Calculated properties

W₂F₅ (P4/mmm) | DFT-r2SCAN | density of states within about 0.4 eV of the Fermi level 0.758 states/eV per atom
MnP-type RhGe | DFT-PBEsol | density of states within about 0.4 eV of the Fermi level 0.433 states/eV per atom
Li₂Pt₅Zn₅ (Cmm2) | DFT-PBEsol | density of states within about 0.4 eV of the Fermi level 0.348 states/eV per atom
δ-MoN (P6₃mc), initial space group P63mc | DFT-PBEsol | density of states within about 0.4 eV of the Fermi level 0.404 states/eV per atom
MnFe₂Ni₉ (Cmmm) | DFT (LDA) | density of states within about 0.4 eV of the Fermi level 0.868 states/eV per atom | spin polarisation near the Fermi level -30.24 % | largest spin moment on one atom 3.032 μB
Nb₅Ge₃ (I4/mcm), -4.5% equibiaxial strain in (110) | LAK | density of states within about 0.4 eV of the Fermi level 0.384 states/eV per atom
Mo₃IrO₈ (R3̄), -0.8% equibiaxial strain in (0001) | DFT-r2SCAN | density of states within about 0.4 eV of the Fermi level 0.217 states/eV per atom | spin polarisation near the Fermi level 83.93 % | largest spin moment on one atom 1.073 μB
SrMg₂ (I4/mmm) | optB88-vdW | density of states within about 0.4 eV of the Fermi level 0.691 states/eV per atom
Ta₂NbWO₈ (Imm2), +0.8% equibiaxial strain in (001) | DFT-PBEsol | density of states within about 0.4 eV of the Fermi level 0.397 states/eV per atom | energy relative to the unstrained cell 1.874 meV/atom | mean in-plane stress, positive in tension 3.349 GPa
MnPd (C2/m), under 12 GPa pressure | SCAN | density of states within about 0.4 eV of the Fermi level 0.535 states/eV per atom | largest spin moment on one atom 3.821 μB [experiment: MnPd (P4/mmm) at ambient pressure: ordered moment = 4.4 μB (for Mn, neutron diffraction)]
Al4HfZrC5 (R3m), -3% biaxial strain in the (0001) plane | DFT-PBE | density of states within about 0.4 eV of the Fermi level 0.152 states/eV per atom
Ag₂CuSn (P3m1), under 8 GPa pressure | DFT-r2SCAN | density of states within about 0.4 eV of the Fermi level 0.320 states/eV per atom
ZrTa2C3 (P21/m), -0.5% uniaxial strain along [001] | DFT-PBEsol | density of states within about 0.4 eV of the Fermi level 0.284 states/eV per atom | energy relative to the unstrained cell 0.401 meV/atom | uniaxial stress, positive in tension -2.247 GPa
Ta5NbN6 (R3), at 9 GPa | DFT-PBEsol | density of states within about 0.4 eV of the Fermi level 0.244 states/eV per atom
Ti₄FeS₈ (C2/m) | LAK | density of states within about 0.4 eV of the Fermi level 0.470 states/eV per atom
W₃TaSe₅Te₃ (Pm) | DFT (LDA) (remark: doubtful) | density of states within about 0.4 eV of the Fermi level 0.301 states/eV per atom
WSnSe₄ (Pmn2₁), under 1 GPa pressure | rev-vdW-DF2 | density of states within about 0.4 eV of the Fermi level 0.422 states/eV per atom
In3Na5O4 (Cm) | DFT-r2SCAN | density of states within about 0.4 eV of the Fermi level 0.169 states/eV per atom
ZrW₃O₈ (P1), in the unit cell of Hf₃ZrO₈ | DFT-PBEsol | density of states within about 0.4 eV of the Fermi level 0.586 states/eV per atom
Pd₆Si₂Ge (P6̄) | PW91 | density of states within about 0.4 eV of the Fermi level 0.209 states/eV per atom
Ni₄AlAs₃ (P3̄m1), P3̄m1 chemical order, 12% hetero-pairs | DFT-PBE | density of states within about 0.4 eV of the Fermi level 0.521 states/eV per atom
HfNb₃Ge₄ (Pmmn), in the unit cell of HfNb₃Si₄ | DFT-PBEsol | density of states within about 0.4 eV of the Fermi level 0.473 states/eV per atom
Ti₅S₈ (C2/m), biaxially strained by +2.4% in the (001) plane, cell otherwise fixed | revPBE | density of states within about 0.4 eV of the Fermi level 0.641 states/eV per atom
PtSTe (P2₁/m) | WC | density of states within about 0.4 eV of the Fermi level 0.299 states/eV per atom